First-principles data

Within rev-vdW-DF2, SiBrI3 adsorbed on the Si-terminated (10-11) surface of hexagonal MoSi2 is found to have a Br–Si bond distance in the adsorbate of 2.22 Å and a d_max(Si-I) within the adsorbate of 2.47 Å.